[r2SCAN+rVV10] Mo2VSe6 [Cm, #8], isolated sheet, thickness of 2 layers: D(E) averaged from about 0.2 eV below to about 0.2 eV above E_F = 0.141 states/eV per atom, spin polarization near the Fermi level = -53.16 %, maximum local spin moment = 0.965 μ_B
[r²SCAN] Mg2Pt4Pd2B, thin film exposing the (101) face, around 9 Å thick, {111} surface in the parent cubic setting, substitutional Cd on the outermost Mg sites (remark: doubtful): D(E) averaged from about 0.2 eV below to about 0.2 eV above E_F = 0.478 states/eV per atom
[HSE06] Ta5Rh [Cmmm, #65]: D(E) averaged from about 0.2 eV below to about 0.2 eV above E_F = 0.556 states/eV per atom
[PBEsol] Nb4W3Mo4, thin film exposing the (110) face, slab thickness of about 9 Å, surface indexed in the ordered cell: D(E) averaged from about 0.2 eV below to about 0.2 eV above E_F = 0.783 states/eV per atom